Calculated properties

According to PBE, Ag₄WO₄ (I4/mmm) has an electron effective mass m* of 0.28 m₀.

According to PBE0@PBE, the (11-20) face of α-germanium telluride (R3m) (10.6-Å-thick slab) has an ionisation energy of 5.44 eV.